DFT results

| compound | system | method | remark | relative energy of the transition state (zero: separated neutral dangling bond and HCl gas molecule) [eV] |
|---|---|---|---|---|
| Ge•(Si₂Ge) dangling bond near the relaxed Si₀.₇₅Ge₀.₂₅(001)/SiO₂ boundary | 0.9 Å into the Si0.75Ge0.25 from interface 1, total charge 0, reaction: Ge• + HCl → Ge-Cl + H | RPBE | one path at one site in one model; the released atom ends up bonded, not free; an end point may not be fully relaxed; more than one step, with one saddle converged; not checked against measurements | 1.75 |